Computed values

formula	symmetry	method	remark	formation enthalpy [eV atom⁻¹]
Cu2Sn	P63/mmc	HSE06	doubtful: it includes the strain energy of another functional's geometry	0.10